{"compound": "hexagonal Pt2GaSn", "space_group": "P6_3/mmc", "method": "r²SCAN", "shear modulus [GPa]": 28, "modulus of elasticity in tension [GPa]": 79}
{"compound": "tetragonal BaPtSi3", "space_group": "I4mm", "method": "r²SCAN", "shear modulus [GPa]": 59, "modulus of elasticity in tension [GPa]": 146}
{"compound": "trigonal AlTi4N5", "space_group": "P3m1", "method": "r²SCAN", "shear modulus [GPa]": 148, "modulus of elasticity in tension [GPa]": 373}
{"compound": "Ba8AgP5", "space_group": "P21/m", "method": "r2SCAN+rVV10", "shear modulus [GPa]": 13, "modulus of elasticity in tension [GPa]": 34}
{"compound": "rhombohedral Sr6ScAl(BO3)6", "space_group": "R-3", "method": "r²SCAN", "shear modulus [GPa]": 55, "modulus of elasticity in tension [GPa]": 139}
{"compound": "tetragonal CsBaSb", "space_group": "P4/nmm", "method": "r²SCAN", "shear modulus [GPa]": 5, "modulus of elasticity in tension [GPa]": 13}
{"compound": "Be7SnTe8", "space_group": "P3m1", "method": "r2SCAN+rVV10", "shear modulus [GPa]": 37, "modulus of elasticity in tension [GPa]": 92}
{"compound": "tetragonal Ba4Bi2Te", "space_group": "I-42d", "method": "r2SCAN+rVV10", "shear modulus [GPa]": 18, "modulus of elasticity in tension [GPa]": 45}